Simulation summary

Q: What does r2SCAN with HSE06 band edges give for the Va_{Ge} defect in Cu1 Dy3 Ge1 Se7 [P6₃] (remark: further charges may be stable)?
A: The FWHM at 300 K of the luminescence from electron capture by a centre of charge +1 is 0.36 eV.

Q: What does r2SCAN with HSE06 band edges give for interstitial Si in NaCaSiO3(OH) [P21]?
A: The FWHM at 300 K of the luminescence from hole capture by a centre of charge -2 is 0.79 eV.

Task: estimate the r2SCAN with HSE06 band edges result for the Oᵢ defect in BaSr₂O₃ (barium strontium oxide) [P3̄m1] (remark: further charges may be stable).
Answer: FWHM at 300 K of the luminescence from hole capture by a centre of charge -2 0.60 eV

Q: What does r2SCAN with HSE06 band edges give for the S_{As} defect in As1 Au1 O1 S1 [P2₁] (site at 0.03 0.75 0.59, multiplicity 2, Wyckoff letter a)?
A: The FWHM at 300 K of the luminescence from electron capture by a centre of charge +1 is 0.52 eV.